Q: What does G0W0 with the Bethe-Salpeter equation (from r2SCAN) give for orthorhombic MgBO2F [Pca2_1, No. 29]?
A: The calculated optical bandgap at the G0W0/BSE level is 7.96 eV, the G0W0-BSE energy of the first direct exciton is 7.96 eV and the calculated excitonic binding energy entering the optical bandgap is 1.86 eV.